crystal	symmetry	case	method	remark	result
MgO	Fm-3m	B on Mg's site next to Ti on Mg's site, charge 0, spin 3/2, about C1 symmetry	HSE06	a state with opposed spins is lower; the ground state is unsure	net spin on all the B atoms 0.67 electrons; net spin on all the Mg atoms 0.12 electrons; net spin on all the O atoms 0.53 electrons; net spin on all the Ti atoms 1.68 electrons
C	Fd-3m	B on C's site next to N on C's site, charge -1, spin 1/2, about Cs symmetry	HSE06	-	net spin on all the B atoms 0.00 electrons; net spin on all the C atoms 0.79 electrons; net spin on all the N atoms 0.21 electrons
hexagonal BN	-	Si-H pair (Si_B–Hᵢ), measured cell parameters, net charge +1, electron spin 1/2, defect symmetry close to Cs	PBEsol on HSE06 geometries	this charge is never the stable one	net spin on all the B atoms 0.11 electrons; net spin on all the H atoms 0.02 electrons; net spin on all the N atoms 0.32 electrons; net spin on all the Si atoms 0.54 electrons
GaN	-	B-Mn pair (B_Ga–Mn_Ga), +1 charge state, S = 3/2, symmetry close to C1	PBEsol on HSE06 geometries	-	net spin on all the B atoms 0.02 electrons; net spin on all the Ga atoms 0.12 electrons; net spin on all the Mn atoms 2.73 electrons; net spin on all the N atoms 0.13 electrons